Crystal  Space group  Theory  Modulus of rigidity [GPa]  E [GPa]  Poisson's ratio σ  Mass density [g/cm³]  Modulus of hydrostatic compression [GPa]  Universal anisotropy index A^U
Ir₅Cr  Cmmm  DFT (r2SCAN)  221  541  0.22  20.1  327  0.25
CuRh₂Ta  Fm3̄m  DFT (r2SCAN)  62.9  174  0.38  13.2  248  5.7
AgBa₂As  Fm3̄m  r2SCAN+rVV10  22.9  56.9  0.24  6.00  36.9  0.08
MnZnLa₂O₆  C2/m  r2SCAN+U  48.3  133  0.37  6.94  171  5.8